First-principles data

| formula | space group | case | functional | formation energy per atom [eV atom⁻¹] |
|---|---|---|---|---|
| Sc2Si | Pnma | - | PBEsol | -0.67 |
| ordered HfSe1.5S1.5 | Pm | - | r²SCAN+D4 | -1.25 |
| Cs4In2S5 | P-1 | - | r²SCAN+rVV10 | -1.28 |
| O7Sc2Ti2 | Fd-3m | - | r2SCAN | -3.48 |
| KLaNbO6Ti | F-43m | - | r2SCAN | -3.15 |
| O8SnZr3 | P-43m | - | PBEsol | -3.04 |
| Au5Pd5Y2 | C2/m | - | r2SCAN | -0.61 |
| ordered Cd0.2Zn0.8Te | P3m1 | - | r²SCAN+rVV10 | -0.51 |
| Mg3BN3 (magnesium boron nitride) | P63cm | no spin | r2SCAN | -1.04 |
| SrRh2Ge2 | I4/mmm | - | r2SCAN | -0.85 |
| Cs4OTl2 | R-3m | - | r2SCAN | -0.60 |
| B3MoY | P21/m | - | r2SCAN | -0.65 |